First-principles data

crystal	symmetry	system	method	remark	result	observed
Sn2HfGeN4	Cm	Al substituting for Ge, 1 in 4	SevenNet-l3i5 (machine-learned potential)	-	substitutional energy -2.60 eV	-
Fe2SSe	P2_1/m	atomically thin sheet, 1 layer thick	LDA	doubtful	density of states within about 0.2 eV of the Fermi energy 0.595 states/eV per atom	-
AlInNSb	P3m1	-	PBEsol	-	density of states within about 0.2 eV of the Fermi energy 0.235 states/eV per atom; Voigt–Reuss–Hill shear modulus 22.31 GPa; Young's modulus (Voigt–Reuss–Hill average) 60.45 GPa; C11 94.09 GPa; C12 56.32 GPa; C13 46.99 GPa	-
GaIn2Se3	Cm	-	PET-OMat-S+D3(BJ) (machine-learned potential)	-	lowest zone-center optical phonon frequency (negative if imaginary) 38.05 cm^-1	-
Cd3S2Se	P-3m1	Bi substituting for S, 25% Bi	r²SCAN	-	density of states within about 0.4 eV of the Fermi energy 0.113 states/eV per atom	-
ReThB4	Cmmm	-	LDA	-	density of states within about 0.4 eV of the Fermi energy 0.276 states/eV per atom	-
LaSbTe (100) surface	P4/nmm	t_film = 8.8 Å	PBEsol	-	EA 4.35 eV	-
Ge3Si (11-20) surface	P3m1	hydrogen-terminated film, 7.9 Å thick	HSE06	-	ionization energy 5.11 eV	-
ZnO	-	(10-10)-oriented film, ≈11 Å thick, Zn → Mg substitution at the outermost Zn sites	PBE	-	EA 3.86 eV	-
Si2CO2	-	atomically thin sheet	PBEsol	-	ionization energy 7.13 eV	-
Zr2HfN3	P-3m1	Nb on the Zr site (site 1 of 2), 8.33% Nb substitution	PBE	-	unit cell dimension a 3.168 Å; unit-cell parameter c 16.43 Å; doped-site bond distance d_avg, averaged over the 6 nearest neighbours 2.259 Å; relative change in volume per atom -0.720 %	-
ZnCdSe2 (11-20) surface	R3m	t_film = 4.2 Å	revPBE+D3(BJ)	-	ionization energy 5.72 eV	-
GeSi2C2Sn	Imm2	-	PBEsol	-	atomic volume 14.7 Å³ per atom	-
SnGeSe4	P2/m	atomically thin sheet, 1 layer thick	PBE+D3(BJ)	-	EA 5.49 eV	-
ZrSe2	P-3m1	Sb substituting for Se, under +0.75% of biaxial strain in the (0001) plane, 1 in 18	HSE06	-	largest local magnetic moment (spin contribution) 0.104 μ_B	-
CrTiSe2 (10-10) surface	P-3m1	t_film = 12.7 Å	PBE	-	workfunction 4.45 eV	-
MoW6 (110) surface	C2/m	t_film = 4.3 Å	PBEsol	-	workfunction 4.65 eV	-
L1₂-ordered Pd3Ag	-	-	PBEsol	-	density ρ 11.83 g cm⁻³; mean nearest-neighbor separation 2.768 Å; unit cell dimension a 3.914 Å; average nearest-neighbor distance around Ag (CN = 12) 2.768 Å; average nearest-neighbor distance around Pd (CN = 12) 2.768 Å	-
Au (111) surface	Im-3m	t_film = 17.8 Å	PBE+D3	-	workfunction 4.93 eV	Au (Fm-3m): work function 5.3 eV (single crystal, (111) face)
PtAg3	Pm-3m	-	PET-MAD-S 1.6 (machine-learned potential)	-	formation enthalpy -0.02 eV atom⁻¹	-
SnSi3C4	P-43m	-	PBEsol	-	unit cell dimension a 4.523 Å	-
Zr3Hf5C2N6	Pm	-	PBEsol	-	density of states within about 0.4 eV of the Fermi energy 0.267 states/eV per atom; ΔH_mix relative to Hf4CN3 (R-3m) and Zr4CN3 (R-3m) 3.733 meV per atom	-
Lu8Te	P-62m	-	r²SCAN	-	formation enthalpy -0.33 eV atom⁻¹	-
Pb2SeTe (11-20) surface	R-3m	t_film = 8.9 Å	PET-MAD-S 1.6 (machine-learned potential)	-	surface energy γ 0.27 J m-2	-